Simulation summary

With ωB97M-V/SMD//B3LYP-D4 with no outer waters, we obtain for ligand substitution in aqueous medium according to [Cu(H2O)4]⁺ + C4H4NO2⁻ → [Cu(C4H4NO2)(H2O)] + 3 H2O (ligand, in any protonation state: succinimidate) (remark: this method missed its lab check; the method's mean absolute error on like measurements is 8.1 log units) a log10 of the binding constant at 25 °C of 12.1 and a standard Gibbs energy of reaction at 25 °C of -69.0 kJ/mol.
With HSE, we obtain for a Mn_i center in monoclinic hafnium(IV) oxide (#14) (in the lowest form on its migration path) (remark: the supercell may bias an open shell's anisotropy; not checked against measurements) a lowest principal value of the elastic dipole (positive if it expands the crystal) (charge +2, Fermi level at the valence band top) of 4.0 eV, a middle principal value of the elastic dipole (positive if it expands the crystal) (charge +2, Fermi level at the valence band top) of 10.4 eV and a highest principal value of the elastic dipole (positive if it expands the crystal) (charge +2, Fermi level at the valence band top) of 15.1 eV.
With r²SCAN+rVV10, we obtain for w-AlN with 6.25% Zr and 2.08% compensating vacancies on the cation sublattice ((0001) film at +3% biaxial strain, one quasi-random Al44Zr3N48 cell) a mean Bader charge of Al of 2.50 e, a mean Bader charge of Zr of 2.34 e and a mean Bader charge of N of -2.43 e.
With HSE, we obtain for wurtzite GaN with 4.17% Sr and 4.17% Zr on the cation sublattice (stress-free, one quasi-random Ga44Sr2Zr2N48 cell) (remark: not checked against measurements) a static permittivity perpendicular to c (at fixed strain) of 9.86 and a static permittivity along c (at fixed strain) of 11.42.
With r²SCAN + a Boltzmann size-effect model, we obtain for orthorhombic Rh2Si (#62) ((101) top surface, current in that plane and perpendicular to [010], single crystal with fully diffuse surfaces) (remark: not checked against measurements; its bulk resistivity comes from a calculation that missed its lab check) a thin-film resistivity at 295 K (5 nm thick) of 62.5 μΩ cm, a thin-film resistivity at 295 K (10 nm thick) of 55.3 μΩ cm and a thin-film resistivity at 295 K (20 nm thick) of 51.8 μΩ cm.
With transition-state theory on rev-vdW-DF2 on r²SCAN+rVV10 geometries, we obtain for one HF molecule in OSG (SiCOH) with two methyl groups per three Si atoms (modeled as Si27C18O45H54) (remark: not checked against measurements; the glass is a bond-switching model; uncertain by an order of magnitude or more; a real film may be far more permeable; in some cells what the saddle joins is unconfirmed, or a lower path may be missing, or the top is approximate, as no saddle converged, or the gas only turns or shifts at the saddle, or one of the path's saddles is unconfirmed, so the barrier may be too low) a log10 of the permeability in mol/(m s Pa) (dilute gas, 200 °C, median over 5 cells) of -12.1 and a log10 of the permeability in mol/(m s Pa) (dilute gas, 400 °C, median over 5 cells) of -12.4.
With r²SCAN+rVV10, we obtain for initially bare Si(100), with buckled dimers (p(2×2)), after adsorbing 3.4 HCl per nm² (1.18 nm² cell) a mean Bader charge (added Cl bonded to 1 Si) of -0.77 e and a mean Cl-Si bond length (added Cl bonded to 1 Si) of 2.071 Å.
With LDA on r²SCAN+rVV10 geometries, we obtain for a Pca21 HfO2(001) capacitor with NiO2-terminated LaNiO3(001) electrodes under short-circuit boundary conditions (8 cation planes thick, cubic perovskite LaNiO3 strained to fit the film, abrupt single-domain model, polarization counted from cubic fluorite) (remark: the same calculation in HSE06 missed its lab check; the electrode is strained by up to 6.6%; an electrode reconstructed; a band edge is near the Fermi level in r2SCAN+rVV10, so carriers may spill into the film) an electron barrier (interface that the polarization points away from) of 4.19 eV, an electron barrier (interface that the polarization points toward) of 4.00 eV, a hole barrier (interface that the polarization points away from) of 0.09 eV and a hole barrier (interface that the polarization points toward) of 0.28 eV.
Calculations on tetragonal-phase (P4mm) BaTiO3(001) with LaO-terminated LaNiO3(001) top and bottom contacts shorted together (17 cation planes thick, ending in TiO2, cubic perovskite LaNiO3 strained to fit the film, abrupt single-domain model) with r²SCAN+rVV10 (remark: the same calculation in HSE06 missed its lab check; carriers spilled into the film in r2SCAN+rVV10, so barriers and fields reflect a pinned band edge, not the interface) yield an electron barrier (interface that the polarization points away from) of 0.39 eV, an electron barrier (interface that the polarization points toward) of -0.31 eV, a hole barrier (interface that the polarization points away from) of 1.81 eV and a hole barrier (interface that the polarization points toward) of 2.52 eV.
With RPBE//rev-vdW-DF2, we obtain for the reaction SiH2I2* → SiH2I* + I* on Si-terminated tetragonal WSi2(112) (remark: the reactant is unbound in this method, so this means little) an activation barrier from the adsorbed reactant of 0.33 eV.
Calculations on an N atom (in C12H34N4Zr; bonded to H, 2 C and Zr; donating an H bond to O) of reacted Zr(NEtMe)4 (turned into C12H34N4Zr (with H2 from the slab, on O)) on amorphous SiO2 with 4.1 OH groups/nm² (coverage 0.69 per nm²) with r²SCAN+rVV10 (remark: one small patch, and a learned potential made the glass; the surface is metastable, as it has a lower form; other products may be lower) yield a bond length N-H of 1.05 Å, a shortest bond length N-C of 1.48 Å, a longest bond length N-C of 1.49 Å, a bond length N-Zr of 2.36 Å, a hydrogen-bond length from H to its acceptor (donated to O) of 1.70 Å and a height above the adsorbate-free surface's top heavy atom of 1.0 Å.
Calculations on the third transition state in the aqueous cleavage of the Ge-Ge bond of GeH2(GeH3)-GeH3 (a cluster model of germanium) by NH3 (3 further explicit waters, etchant at 1 mol/L, direct path with no adduct; at this point: H transfer) with B3LYP-D4/C-PCM yield a Ge-Ge distance (bond to the leaving group) of 4.350 Å and a magnitude of the imaginary frequency of 1377 cm-1.
Calculations on one impact of a neutral 25 eV Ar atom on bare Si0.5Ge0.5(100), with buckled dimers (p(2×2)) (incident along the normal, on a line that passes 0.68 Å from Ge 4.4 Å below the top and 1.25 Å from Si 5.8 Å below the top, slab at 0 K, depths below the host's highest atom, negative above it) with r²SCAN molecular dynamics (remark: one trajectory, not a mean) yield a kinetic energy of the slab (at 425.2 fs) of 3.40 eV and a kinetic energy of the slab (at 467.2 fs) of 3.36 eV.
With DLPNO-CCSD(T)/CBS//B3LYP-D4 plus ωB97M-V/SMD solvation with no outer waters, we obtain for [GeF3(OH)3]²⁻ + HF ⇌ [GeF4(OH)2]²⁻ + H2O in water (remark: not checked against measurements, and ωB97M-V/SMD's mean absolute error on binding constants is 8.1 log units) a log10 of the equilibrium constant at 25 °C of 9.3.
With optB88-vdW//r²SCAN+rVV10, we obtain for the reaction EtSH → C2H5S* + H* (by C-H scission; EtSH = ethanethiol) on clean Mo(110) surface (1.12 nm² cell) (remark: r2SCAN+rVV10 missed its lab check on barriers) an activation barrier (from the adsorbed state) of 0.76 eV and a transition-state energy (relative to the separated reactants) of -0.93 eV.
With r²SCAN + T-matrix and Boltzmann transport, we obtain for a Fe_In center in rhombohedral ZnInGaO4 (IGZO) (#160) (ordered model, neutral, 5 unpaired electrons, averaged over directions) (remark: this method missed its lab check; leaves out scattering by the defect's spin or reorientation; the real, disordered material conducts heat much less well) a lattice thermal conductivity at 300 K (1e17 defects/cm³) of 24.8 W/(m K), a lattice thermal conductivity at 300 K (1e18 defects/cm³) of 24.7 W/(m K), a lattice thermal conductivity at 300 K (1e19 defects/cm³) of 24.6 W/(m K), a lattice thermal conductivity at 300 K (1e20 defects/cm³) of 23.5 W/(m K) and a lattice thermal conductivity at 300 K (1e21 defects/cm³) of 18.2 W/(m K).
With ωB97X-D3(BJ), we obtain for gaseous IrCl(PF3)2⁺ (doublet, cation of: chlorobis(trifluorophosphine)iridium) a zero-point energy of 0.662 eV.
Calculations on a lone Pt adatom on Pt(111) capped with one pseudomorphic Ag monolayer with transition-state theory on PBEsol (remark: not checked against measurements; the added element's arrangement is assumed; only a scale, as the barrier is under 3 kT) yield a rate per path of hopping in the easiest direction (100 °C) of 9.7e+10 s⁻¹, a rate per path of hopping in the easiest direction (250 °C) of 2.2e+11 s⁻¹ and a rate per path of hopping in the easiest direction (400 °C) of 3.5e+11 s⁻¹.
With B2GP-PLYP-D3(BJ)//ωB97X-D3(BJ), we obtain for the gas-phase dissociative ionization e⁻ + SiH2(thf) → SiH2⁺ + THF + 2 e⁻ (thf: tetrahydrofuran) (remark: not checked against measurements) a thermochemical threshold energy at 0 K of 9.86 eV.
With a collision-limit estimate on CCSD(T)//PBE0-D3(BJ), we obtain for the gas-phase reaction Ti(NMe2)(OiPr)3 → Ti(NMe2)(OiPr)2 + OiPr (remark: not checked against measurements) a log10 of an upper bound on the high-pressure rate constant in s⁻¹ (200 °C) of -27.0, a log10 of an upper bound on the high-pressure rate constant in s⁻¹ (300 °C) of -18.6 and a log10 of an upper bound on the high-pressure rate constant in s⁻¹ (400 °C) of -12.8.
With ωB97X-D3(BJ), we obtain for the gas-phase oxidative addition MoCp2 + NH3 → MoH(NH2)Cp2 a reaction entropy at 298 K and 1 bar of -171.4 J/(mol K) and a zero-point contribution to the reaction enthalpy of 9.6 kJ/mol.
Calculations on the aqueous equilibrium [Bi(C3H4N2)(H2O)7]³⁺ ⇌ [Bi(C3H4N2)(OH)(H2O)4]²⁺ + 2 H2O + H⁺ (ligand, in any protonation state: pyrazole) with r²SCAN-D4/SMD//B3LYP-D4 with 12 explicit outer waters (remark: the same calculation in ωB97M-V/SMD missed its lab check; the method's mean absolute error on like measurements is 2.6 log units) yield a pKa at 25 °C of 1.8.
Calculations on hcp Ru(10-10) with an ordered adlayer of one H atom per primitive surface cell (cut with its top layer 0.78 Å above the next, primitive surface cell) with r²SCAN (remark: not checked against measurements; the layer's order was imposed; the layer has no moiré or disorder to scatter from) yield a fraction of electrons reflected into another band of 0.47.
Calculations on one adsorbed Ir atom at an A-type step (square microfacet) of Ir(111) with an alternating Ir–Zn step edge with transition-state theory on PBEsol with r²SCAN+rVV10's prefactor (remark: the same calculation in r2SCAN+rVV10 missed its lab check on barriers; the adatom is metastable, as it's lower once it enters or rearranges the surface; the added element's arrangement is assumed) yield a rate per path of hopping along the step's foot (25 °C) of 1.4e-12 s⁻¹, a rate per path of hopping along the step's foot (100 °C) of 1.2e-07 s⁻¹, a rate per path of hopping along the step's foot (250 °C) of 0.049 s⁻¹ and a rate per path of hopping along the step's foot (400 °C) of 63 s⁻¹.
With GGA-PBEsol, we obtain for polar orthorhombic (Pca21) ZrO2 with C on 3.12% of the cation sites (stress-free, one quasi-random Zr31CO64 cell) a mean static permittivity (at fixed strain) of 25.5, a static permittivity along the long axis a (at fixed strain) of 22.2, a static permittivity along b (at fixed strain) of 26.8 and a static permittivity along the polar axis c (at fixed strain) of 27.4.
With optB88-vdW//rev-vdW-DF2, we obtain for the reaction HI* → H* + I* on Al-terminated θ-CuAl2(001) precovered with 10.9 F per nm² (1.46 nm² cell) (remark: not checked against measurements; the surface itself rearranges; the layer rearranges into a lower form than its reference; the layer has a lower arrangement that the search missed; the search may have missed a lower arrangement of the layer; may include a further rebuilding of the surface) a reaction energy (each species adsorbed separately) of -2.14 eV.
Calculations on the gas-phase reaction Ca(Me-amd)2 + H2O → Ca(OH)(Me-amd) + HMe-amd (Me-amd: N,N'-dimethylacetamidinato) with PBE0-D3(BJ) (remark: not checked against measurements) yield a reaction enthalpy at 298 K of 38.5 kJ/mol and a reaction entropy at 298 K and 1 bar of 41 J/(mol K).
Calculations on the gas-phase dissociative electron attachment e⁻ + InH2(SMe) → InH2⁻ + SMe with ωB97M-V//ωB97X-D3(BJ) (remark: not checked against measurements) yield a thermochemical threshold energy at 0 K of 1.75 eV.
Calculations on an O atom (bonded to 2 Ga and 1 Zn; 2.79 Å from the defect) at an O vacancy holding one H (charge +1; as H on metal; the missing O was bonded to 3 Ga; nearest metals Ga at 1.9 Å, Ga at 2.4 Å, Ga at 2.6 Å, Ga at 3.0 Å and Zn at 3.3 Å) in amorphous ternary oxide containing gallium and zinc in a mole ratio of 2 to 1 with HSE06 on r²SCAN geometries (remark: such values missed their lab check; a learned potential made the glass; includes a lasting rearrangement of the glass) yield a quadrupole coupling C_Q of ¹⁷O of -4.41 MHz.
Calculations on a Cr_i center in 2H-tungsten(IV) selenide with DD-RSH-CAM (remark: a lower state may be missing; a less sure level; less sure for a partly filled d or f shell; a charge may not be stable; this method missed its lab check) yield a transition level above valence band (+2/+1) of 0.25 eV and a transition level below conduction band (+2/+1) of 1.26 eV.
Calculations on atomic H adsorbed on AlN(0001), with OH on three in four of the top Al atoms and H2O on the rest (coverage 1.00 per nm²) with r²SCAN+rVV10 (remark: the program warned about an electronic state; a self-trapped state could be lower; the gap nearly closes, so it's sensitive to the cell and method; the slab has an unscreened polarization field; the surface is metastable, as it has a lower form; a bond of the surface opens) yield a net Bader charge on the adsorbate of 0.58 e, a vacuum level shift on adsorption of -3.24 eV and a magnitude of the adsorbate's Hirshfeld spin moment of 0.01 μB.
With PBEsol on r²SCAN+rVV10 geometries, we obtain for (La, Ga) co-substituted perovskite CaTiO3 (1 La on Ca sites and 1 Ga on Ti sites per 8 formula units) (one quasi-random cell, stress-free, space group P1, pseudocubic axes a ≤ b ≤ c) (remark: not checked against measurements) a mean Born effective charge of O along a of -3.00 e, a mean Born effective charge of O along b of -3.00 e and a mean Born effective charge of O along c of -3.00 e.